{"compound": "Ba3Co2RuO9", "space_group": "Cm", "method": "r2SCAN+U and HSE06", "frequency of the highest polar LO mode [1/cm]": 742}
{"compound": "orthorhombic GaTe3Y", "space_group": "Ama2", "method": "HSE06 + spin-orbit coupling", "Seebeck coefficient at zero doping and 600 K with 1/τ(E) ∝ DOS(E) [μV/K]": -331, "Seebeck coefficient at zero doping and 900 K with 1/τ(E) ∝ DOS(E) [μV/K]": -232}